Relaxed structures from a DFT study of interstitial N at the threading edge (a-type) dislocation in GaN (P63mc)

They can include metastable forms and reference structures, such as a clean host or a free molecule. Learned potentials proposed many of the starting structures, and made any amorphous part.

The defect in the perfect supercell (Ga336N337, charge -3), relaxed in r2SCAN:
673
Lattice="17.5099 -19.2996 0 20.6935 19.2996 0 0 0 10.3674" pbc="T T T"
Ga 15.91 -14.701 0
Ga 19.085 -14.682 0.004
Ga 17.503 -11.937 0.001
Ga 20.692 -11.942 0
Ga 23.878 -11.946 -0.001
Ga 30.242 -6.435 -0.001
Ga 28.649 -3.677 -0.001
Ga 31.829 -3.677 0
Ga 1.532 -0.908 0.034
Ga 30.234 -0.918 0
Ga 33.41 -0.918 0.002
Ga 36.581 -0.917 0.004
Ga 31.827 1.84 -0.001
Ga 35.009 1.841 0
Ga 3.144 1.882 0.033
Ga 6.386 1.868 0.022
Ga 7.963 4.603 0
Ga 33.422 4.595 -0.001
Ga 15.914 12.865 -0.001
Ga 19.097 12.865 0
Ga 22.278 12.86 0
Ga 17.501 15.622 0.001
Ga 23.858 15.592 0.023
N 4.781 -0.923 1.826
N 11.141 -11.951 1.949
N 9.555 -9.198 1.946
N 12.737 -9.193 1.948
N 15.919 -9.188 1.95
N 7.969 -6.447 1.94
N 11.152 -6.439 1.942
N 14.333 -6.434 1.946
N 17.515 -6.433 1.949
N 6.379 -3.706 1.899
N 9.566 -3.684 1.932
N 12.747 -3.679 1.942
N 15.927 -3.676 1.947
N 19.108 -3.675 1.949
N 7.991 -0.914 1.899
N 11.162 -0.92 1.94
N 14.339 -0.918 1.945
N 17.518 -0.917 1.948
N 20.698 -0.916 1.95
N 9.556 1.836 1.94
N 12.739 1.838 1.945
N 15.922 1.839 1.948
N 19.104 1.841 1.949
N 22.285 1.841 1.95
N 11.143 4.593 1.949
N 14.327 4.595 1.949
N 17.51 4.596 1.95
N 20.693 4.598 1.95
N 23.875 4.598 1.95
N 27.058 4.597 1.95
N 22.284 7.355 1.95
N 25.467 7.354 1.949
N 28.651 7.352 1.948
N 23.877 10.111 1.949
N 27.062 10.108 1.945
N 25.472 12.864 1.941
N 17.491 -17.453 1.951
N 15.908 -14.699 1.953
N 19.089 -14.692 1.956
N 22.284 -14.704 1.953
N 14.323 -11.946 1.95
N 17.504 -11.941 1.953
N 20.692 -11.944 1.953
N 23.878 -11.947 1.953
N 19.103 -9.188 1.951
N 22.287 -9.19 1.952
N 25.47 -9.191 1.952
N 20.697 -6.432 1.95
N 23.879 -6.433 1.951
N 27.061 -6.434 1.952
N 30.242 -6.434 1.952
N 22.288 -3.675 1.95
N 25.469 -3.675 1.951
N 28.65 -3.676 1.952
N 31.831 -3.677 1.953
N 1.555 -0.901 1.971
N 23.877 -0.917 1.95
N 27.057 -0.917 1.951
N 30.236 -0.918 1.952
N 33.414 -0.918 1.954
N 36.591 -0.917 1.956
N 6.387 1.849 1.963
N 25.466 1.841 1.95
N 28.647 1.84 1.951
N 31.827 1.84 1.952
N 35.007 1.841 1.953
N 3.149 1.858 1.971
N 7.959 4.597 1.954
N 30.239 4.596 1.95
N 33.421 4.596 1.952
N 9.552 7.352 1.952
N 12.734 7.351 1.951
N 15.917 7.352 1.95
N 19.1 7.353 1.951
N 11.142 10.108 1.952
N 14.324 10.108 1.952
N 17.508 10.109 1.952
N 20.691 10.109 1.951
N 15.915 12.865 1.953
N 19.098 12.866 1.953
N 22.281 12.865 1.954
N 17.503 15.623 1.954
N 20.689 15.623 1.953
N 23.876 15.601 1.964
Ga 3.195 -1.822 2.511
Ga 6.373 -1.841 2.468
Ga 4.767 0.899 2.511
Ga 14.32 -15.622 2.591
Ga 17.502 -15.62 2.592
Ga 20.686 -15.613 2.599
Ga 12.733 -12.867 2.589
Ga 15.915 -12.864 2.591
Ga 19.097 -12.859 2.592
Ga 22.285 -12.869 2.591
Ga 11.145 -10.113 2.586
Ga 14.328 -10.109 2.588
Ga 17.51 -10.105 2.59
Ga 20.695 -10.109 2.591
Ga 23.878 -10.111 2.591
Ga 27.061 -10.112 2.591
Ga 9.559 -7.358 2.581
Ga 12.741 -7.354 2.585
Ga 15.923 -7.351 2.588
Ga 19.106 -7.351 2.589
Ga 22.288 -7.353 2.59
Ga 25.469 -7.354 2.591
Ga 28.651 -7.354 2.591
Ga 4.785 -4.591 2.582
Ga 7.968 -4.599 2.567
Ga 11.152 -4.599 2.579
Ga 14.335 -4.596 2.584
Ga 17.516 -4.595 2.587
Ga 20.698 -4.595 2.589
Ga 23.878 -4.595 2.59
Ga 27.059 -4.596 2.591
Ga 30.241 -4.597 2.591
Ga 9.56 -1.842 2.567
Ga 12.746 -1.84 2.581
Ga 15.927 -1.838 2.586
Ga 19.107 -1.837 2.588
Ga 22.287 -1.837 2.589
Ga 25.467 -1.838 2.59
Ga 28.647 -1.838 2.591
Ga 31.827 -1.839 2.592
Ga 35.007 -1.838 2.593
Ga 1.573 0.928 2.607
Ga 7.962 0.908 2.582
Ga 11.144 0.916 2.581
Ga 14.329 0.919 2.585
Ga 17.512 0.921 2.587
Ga 20.695 0.922 2.588
Ga 23.876 0.921 2.589
Ga 27.057 0.92 2.59
Ga 30.238 0.92 2.591
Ga 33.419 0.92 2.592
Ga 36.601 0.922 2.592
Ga 6.365 3.672 2.604
Ga 9.549 3.669 2.586
Ga 12.733 3.674 2.586
Ga 15.918 3.677 2.587
Ga 19.102 3.679 2.588
Ga 22.285 3.679 2.589
Ga 25.466 3.679 2.589
Ga 28.648 3.678 2.589
Ga 31.83 3.677 2.59
Ga 7.959 6.43 2.592
Ga 11.141 6.429 2.589
Ga 14.325 6.432 2.589
Ga 17.509 6.434 2.589
Ga 20.693 6.437 2.589
Ga 23.876 6.437 2.588
Ga 27.058 6.436 2.588
Ga 30.242 6.434 2.588
Ga 12.733 9.188 2.59
Ga 15.917 9.19 2.59
Ga 19.101 9.192 2.59
Ga 22.286 9.195 2.589
Ga 25.469 9.195 2.586
Ga 28.652 9.191 2.585
Ga 14.324 11.946 2.591
Ga 17.508 11.948 2.591
Ga 20.693 11.95 2.592
Ga 27.063 11.95 2.581
Ga 23.88 11.954 2.586
Ga 15.914 14.704 2.592
Ga 19.1 14.706 2.591
Ga 22.285 14.708 2.604
Ga 20.678 17.462 2.599
N 6.455 -1.888 4.395
N 14.319 -15.622 4.544
N 17.501 -15.618 4.545
N 20.684 -15.606 4.545
N 12.734 -12.868 4.542
N 15.916 -12.863 4.543
N 19.097 -12.855 4.543
N 22.284 -12.864 4.544
N 11.149 -10.116 4.538
N 14.33 -10.111 4.541
N 17.511 -10.104 4.542
N 20.695 -10.107 4.544
N 23.878 -10.11 4.544
N 27.06 -10.112 4.544
N 9.567 -7.366 4.532
N 12.747 -7.358 4.537
N 15.926 -7.352 4.54
N 19.107 -7.351 4.542
N 22.288 -7.352 4.543
N 25.47 -7.354 4.543
N 28.651 -7.355 4.544
N 4.781 -4.587 4.536
N 7.987 -4.618 4.516
N 11.165 -4.606 4.53
N 14.341 -4.598 4.536
N 17.519 -4.595 4.54
N 20.699 -4.595 4.542
N 23.879 -4.596 4.543
N 27.059 -4.597 4.543
N 30.24 -4.597 4.544
N 3.165 -1.823 4.478
N 9.586 -1.85 4.515
N 12.757 -1.843 4.531
N 15.931 -1.839 4.537
N 19.109 -1.837 4.54
N 22.288 -1.837 4.542
N 25.467 -1.838 4.543
N 28.646 -1.839 4.543
N 31.825 -1.84 4.544
N 35.003 -1.839 4.544
N 4.753 0.927 4.477
N 7.956 0.911 4.536
N 11.146 0.917 4.535
N 14.331 0.92 4.538
N 17.513 0.921 4.54
N 20.695 0.921 4.541
N 23.876 0.921 4.542
N 27.057 0.92 4.543
N 30.237 0.919 4.543
N 33.418 0.92 4.545
N 36.599 0.922 4.545
N 9.549 3.671 4.539
N 12.735 3.675 4.539
N 15.919 3.678 4.54
N 19.102 3.679 4.541
N 22.284 3.679 4.542
N 25.466 3.679 4.542
N 28.648 3.677 4.542
N 31.83 3.677 4.543
N 7.958 6.43 4.545
N 11.142 6.43 4.542
N 14.326 6.433 4.542
N 17.51 6.435 4.542
N 20.693 6.437 4.542
N 23.876 6.436 4.541
N 27.058 6.435 4.541
N 30.242 6.433 4.541
N 12.733 9.188 4.543
N 15.917 9.19 4.543
N 19.101 9.192 4.543
N 22.285 9.195 4.542
N 25.468 9.193 4.539
N 28.653 9.19 4.538
N 14.323 11.945 4.544
N 17.507 11.947 4.544
N 27.063 11.948 4.535
N 20.693 11.951 4.545
N 23.879 11.953 4.539
N 15.911 14.703 4.545
N 19.095 14.704 4.545
N 20.671 17.46 4.545
N 1.572 0.929 4.553
N 6.361 3.668 4.555
N 22.287 14.714 4.555
Ga 4.845 -0.959 5.002
Ga 6.391 -3.675 5.149
Ga 7.971 -0.94 5.149
Ga 17.499 -17.457 5.192
Ga 15.912 -14.702 5.184
Ga 19.093 -14.696 5.182
Ga 22.282 -14.707 5.186
Ga 11.142 -11.951 5.18
Ga 23.877 -11.95 5.182
Ga 14.325 -11.947 5.181
Ga 17.506 -11.942 5.182
Ga 20.693 -11.946 5.183
Ga 9.556 -9.198 5.175
Ga 12.738 -9.194 5.178
Ga 15.92 -9.188 5.18
Ga 19.104 -9.189 5.182
Ga 22.287 -9.191 5.182
Ga 25.469 -9.192 5.182
Ga 7.973 -6.443 5.166
Ga 11.153 -6.44 5.172
Ga 14.334 -6.434 5.176
Ga 17.516 -6.432 5.179
Ga 20.698 -6.433 5.181
Ga 23.879 -6.434 5.182
Ga 27.06 -6.435 5.182
Ga 30.242 -6.435 5.183
Ga 9.567 -3.684 5.16
Ga 12.748 -3.679 5.172
Ga 15.928 -3.676 5.177
Ga 19.108 -3.675 5.18
Ga 22.288 -3.675 5.181
Ga 25.469 -3.676 5.182
Ga 28.649 -3.677 5.182
Ga 31.831 -3.677 5.183
Ga 1.588 -0.919 5.165
Ga 11.16 -0.925 5.166
Ga 14.339 -0.919 5.175
Ga 17.518 -0.917 5.178
Ga 20.698 -0.917 5.18
Ga 23.877 -0.917 5.181
Ga 27.057 -0.918 5.182
Ga 30.236 -0.919 5.183
Ga 33.416 -0.919 5.183
Ga 36.596 -0.917 5.183
Ga 3.181 1.839 5.165
Ga 6.337 1.801 5.176
Ga 9.543 1.827 5.177
Ga 12.734 1.836 5.176
Ga 15.92 1.839 5.178
Ga 19.103 1.841 5.18
Ga 22.285 1.842 5.181
Ga 25.466 1.841 5.181
Ga 28.647 1.84 5.182
Ga 31.829 1.839 5.183
Ga 35.011 1.839 5.184
Ga 7.953 4.584 5.181
Ga 11.138 4.589 5.179
Ga 14.324 4.594 5.179
Ga 17.509 4.597 5.18
Ga 20.693 4.599 5.18
Ga 23.875 4.599 5.18
Ga 27.057 4.598 5.181
Ga 30.24 4.596 5.181
Ga 33.423 4.595 5.182
Ga 9.549 7.347 5.181
Ga 12.732 7.349 5.181
Ga 15.916 7.352 5.181
Ga 19.101 7.355 5.181
Ga 22.285 7.358 5.18
Ga 25.467 7.357 5.179
Ga 28.65 7.354 5.179
Ga 11.141 10.106 5.182
Ga 14.324 10.107 5.182
Ga 17.508 10.11 5.182
Ga 20.694 10.114 5.181
Ga 23.878 10.118 5.179
Ga 27.061 10.114 5.176
Ga 15.915 12.865 5.183
Ga 19.1 12.868 5.183
Ga 22.289 12.877 5.181
Ga 25.473 12.88 5.177
Ga 17.505 15.623 5.184
Ga 20.691 15.627 5.187
Ga 23.892 15.668 5.176
N 5.262 -1.198 6.756
N 17.481 -17.448 7.142
N 15.902 -14.696 7.136
N 19.065 -14.661 7.133
N 22.28 -14.69 7.14
N 11.143 -11.956 7.132
N 14.322 -11.947 7.134
N 17.497 -11.93 7.134
N 20.691 -11.939 7.136
N 23.879 -11.943 7.136
N 9.562 -9.216 7.127
N 12.74 -9.198 7.131
N 15.918 -9.186 7.133
N 19.103 -9.186 7.135
N 22.288 -9.188 7.135
N 25.471 -9.19 7.135
N 7.994 -6.494 7.117
N 11.162 -6.451 7.126
N 14.337 -6.436 7.129
N 17.517 -6.432 7.132
N 20.698 -6.432 7.134
N 23.88 -6.432 7.135
N 27.061 -6.434 7.135
N 30.242 -6.435 7.136
N 6.463 -3.811 7.098
N 9.597 -3.702 7.116
N 12.762 -3.681 7.125
N 15.934 -3.676 7.13
N 19.11 -3.674 7.133
N 22.289 -3.674 7.134
N 25.469 -3.675 7.135
N 28.649 -3.676 7.135
N 31.828 -3.677 7.136
N 1.466 -0.907 7.113
N 8.125 -0.934 7.098
N 11.215 -0.918 7.117
N 14.358 -0.916 7.127
N 17.525 -0.916 7.131
N 20.7 -0.916 7.133
N 23.878 -0.917 7.134
N 27.056 -0.917 7.135
N 30.231 -0.918 7.135
N 33.401 -0.917 7.135
N 36.552 -0.911 7.133
N 6.343 1.839 7.135
N 9.547 1.835 7.129
N 12.74 1.84 7.129
N 15.924 1.841 7.131
N 19.105 1.842 7.133
N 22.286 1.842 7.133
N 25.466 1.841 7.134
N 28.646 1.84 7.135
N 31.824 1.84 7.135
N 35.001 1.843 7.136
N 3.11 1.938 7.112
N 7.962 4.598 7.133
N 11.142 4.593 7.132
N 14.327 4.596 7.132
N 17.511 4.597 7.133
N 20.693 4.598 7.133
N 23.875 4.598 7.133
N 27.057 4.597 7.133
N 30.238 4.595 7.134
N 33.419 4.595 7.135
N 28.65 7.35 7.132
N 9.552 7.352 7.134
N 12.733 7.35 7.134
N 15.917 7.352 7.134
N 19.1 7.353 7.134
N 22.284 7.356 7.133
N 25.467 7.354 7.132
N 11.142 10.108 7.135
N 14.324 10.107 7.135
N 17.507 10.108 7.135
N 20.691 10.109 7.134
N 23.876 10.112 7.132
N 27.06 10.106 7.129
N 15.913 12.864 7.136
N 19.095 12.863 7.136
N 22.281 12.863 7.133
N 25.468 12.872 7.129
N 17.497 15.621 7.137
N 20.675 15.619 7.141
N 23.862 15.643 7.135
Ga 4.792 -4.563 7.748
Ga 6.605 -1.975 7.709
Ga 7.941 0.888 7.748
Ga 14.317 -15.621 7.775
Ga 17.496 -15.614 7.776
Ga 20.655 -15.562 7.773
Ga 12.733 -12.869 7.773
Ga 15.913 -12.862 7.774
Ga 22.285 -12.858 7.777
Ga 19.088 -12.84 7.776
Ga 11.151 -10.121 7.771
Ga 14.33 -10.111 7.772
Ga 17.508 -10.099 7.774
Ga 20.695 -10.104 7.775
Ga 23.879 -10.109 7.775
Ga 27.061 -10.111 7.774
Ga 9.576 -7.383 7.766
Ga 12.749 -7.361 7.768
Ga 15.925 -7.351 7.771
Ga 19.107 -7.35 7.773
Ga 22.289 -7.351 7.774
Ga 25.47 -7.353 7.774
Ga 28.651 -7.354 7.774
Ga 8.027 -4.668 7.758
Ga 11.176 -4.612 7.762
Ga 14.344 -4.599 7.768
Ga 17.52 -4.595 7.771
Ga 20.699 -4.594 7.773
Ga 23.879 -4.595 7.774
Ga 27.059 -4.596 7.774
Ga 30.239 -4.597 7.775
Ga 9.65 -1.859 7.758
Ga 12.777 -1.842 7.766
Ga 15.938 -1.838 7.77
Ga 19.111 -1.836 7.772
Ga 22.288 -1.837 7.773
Ga 25.467 -1.837 7.774
Ga 28.644 -1.838 7.774
Ga 31.819 -1.839 7.775
Ga 34.985 -1.839 7.777
N 4.394 -0.701 7.805
Ga 1.579 0.925 7.763
Ga 11.143 0.915 7.761
Ga 14.331 0.92 7.768
Ga 17.514 0.922 7.771
Ga 20.695 0.922 7.772
Ga 23.876 0.921 7.773
Ga 27.056 0.921 7.773
Ga 30.236 0.92 7.774
Ga 33.415 0.92 7.775
Ga 36.593 0.924 7.776
Ga 6.369 3.681 7.772
Ga 9.548 3.667 7.77
Ga 12.734 3.675 7.769
Ga 15.919 3.677 7.771
Ga 19.102 3.679 7.772
Ga 22.284 3.68 7.772
Ga 25.466 3.679 7.772
Ga 28.647 3.678 7.773
Ga 31.829 3.677 7.774
Ga 7.96 6.432 7.774
Ga 11.141 6.429 7.772
Ga 14.325 6.432 7.772
Ga 17.509 6.434 7.772
Ga 20.693 6.437 7.772
Ga 23.875 6.437 7.772
Ga 27.058 6.435 7.771
Ga 30.241 6.433 7.771
Ga 12.733 9.187 7.774
Ga 15.916 9.189 7.774
Ga 19.101 9.191 7.773
Ga 22.286 9.195 7.772
Ga 25.468 9.194 7.769
Ga 28.652 9.189 7.768
Ga 14.323 11.945 7.775
Ga 17.506 11.946 7.775
Ga 20.692 11.948 7.774
Ga 23.881 11.956 7.77
Ga 27.064 11.951 7.761
Ga 15.91 14.701 7.775
Ga 19.091 14.7 7.777
Ga 22.28 14.7 7.772
Ga 20.618 17.463 7.774
Ga 2.968 -1.866 7.874
Ga 4.691 1.117 7.873
N 14.318 -15.621 9.728
N 17.499 -15.613 9.729
N 20.669 -15.582 9.728
N 12.733 -12.868 9.726
N 15.914 -12.862 9.727
N 22.284 -12.856 9.73
N 19.092 -12.845 9.729
N 11.149 -10.116 9.723
N 14.33 -10.11 9.725
N 17.51 -10.101 9.726
N 20.695 -10.103 9.727
N 23.878 -10.106 9.728
N 27.062 -10.108 9.727
N 9.567 -7.367 9.719
N 12.747 -7.358 9.721
N 15.925 -7.351 9.724
N 22.288 -7.351 9.727
N 25.47 -7.352 9.727
N 28.651 -7.353 9.727
N 19.107 -7.35 9.726
N 4.769 -4.592 9.705
N 7.99 -4.622 9.709
N 11.165 -4.606 9.715
N 14.341 -4.598 9.721
N 17.519 -4.595 9.724
N 20.699 -4.594 9.726
N 23.878 -4.595 9.726
N 27.059 -4.596 9.727
N 30.239 -4.597 9.728
N 6.429 -1.873 9.653
N 9.591 -1.85 9.709
N 12.758 -1.842 9.719
N 15.932 -1.838 9.722
N 19.109 -1.837 9.724
N 22.288 -1.837 9.726
N 25.467 -1.838 9.726
N 28.645 -1.839 9.727
N 31.821 -1.84 9.728
N 34.992 -1.84 9.729
N 1.578 0.926 9.724
N 7.955 0.923 9.704
N 11.148 0.917 9.716
N 14.331 0.919 9.721
N 17.514 0.921 9.724
N 20.695 0.921 9.725
N 23.876 0.921 9.726
N 27.056 0.92 9.726
N 30.236 0.92 9.727
N 33.416 0.92 9.728
N 36.594 0.922 9.729
N 6.376 3.704 9.725
N 9.552 3.676 9.724
N 12.736 3.676 9.723
N 15.919 3.677 9.724
N 19.102 3.679 9.725
N 22.285 3.679 9.725
N 25.466 3.678 9.726
N 28.648 3.677 9.726
N 31.83 3.677 9.727
N 7.963 6.442 9.727
N 11.143 6.432 9.726
N 14.326 6.432 9.725
N 17.509 6.434 9.726
N 20.693 6.436 9.726
N 23.876 6.436 9.725
N 27.058 6.435 9.724
N 30.242 6.433 9.725
N 12.733 9.188 9.727
N 15.916 9.189 9.727
N 19.098 9.189 9.726
N 22.284 9.192 9.725
N 25.468 9.191 9.723
N 28.654 9.189 9.722
N 14.322 11.945 9.727
N 17.504 11.945 9.728
N 20.685 11.941 9.727
N 23.876 11.948 9.724
N 27.065 11.946 9.716
N 15.908 14.702 9.728
N 19.088 14.701 9.73
N 22.263 14.683 9.725
N 20.643 17.461 9.729
N 3.049 -1.899 9.824
N 4.762 1.064 9.824
Ga 4.748 -0.904 10.045
Ga 6.38 -3.69 10.323
Ga 9.567 -3.684 10.349
Ga 7.979 -0.923 10.323
Ga 17.498 -17.457 10.363
Ga 22.282 -14.701 10.365
Ga 11.142 -11.951 10.364
Ga 14.324 -11.947 10.365
Ga 9.556 -9.198 10.362
Ga 12.738 -9.193 10.362
Ga 15.919 -9.187 10.365
Ga 19.103 -9.187 10.366
Ga 22.287 -9.189 10.366
Ga 25.47 -9.191 10.366
Ga 7.971 -6.446 10.357
Ga 11.153 -6.439 10.358
Ga 14.333 -6.434 10.361
Ga 17.515 -6.432 10.364
Ga 20.697 -6.432 10.365
Ga 23.879 -6.433 10.366
Ga 27.06 -6.434 10.366
Ga 12.748 -3.679 10.357
Ga 15.928 -3.676 10.362
Ga 19.108 -3.675 10.364
Ga 22.288 -3.675 10.365
Ga 25.469 -3.676 10.366
Ga 11.162 -0.922 10.357
Ga 14.34 -0.919 10.361
Ga 17.518 -0.917 10.363
Ga 20.698 -0.917 10.364
Ga 23.877 -0.917 10.365
Ga 27.056 -0.918 10.366
Ga 9.547 1.83 10.352
Ga 12.735 1.836 10.358
Ga 15.92 1.839 10.362
Ga 19.103 1.841 10.363
Ga 22.285 1.841 10.364
Ga 25.466 1.841 10.365
Ga 28.647 1.84 10.366
Ga 11.141 4.591 10.363
Ga 14.325 4.594 10.363
Ga 17.509 4.596 10.364
Ga 20.693 4.598 10.364
Ga 23.875 4.599 10.364
Ga 27.057 4.598 10.364
Ga 30.239 4.596 10.365
Ga 12.733 7.35 10.365
Ga 9.553 7.353 10.366
Ga 15.916 7.351 10.365
Ga 19.1 7.353 10.365
Ga 22.285 7.356 10.364
Ga 25.467 7.356 10.363
Ga 28.65 7.354 10.363
Ga 11.143 10.108 10.366
Ga 14.324 10.107 10.366
Ga 17.508 10.109 10.366
Ga 20.691 10.108 10.365
Ga 23.878 10.114 10.363
Ga 27.061 10.113 10.359
Ga 25.473 12.875 10.352
Ga 20.686 15.624 10.365
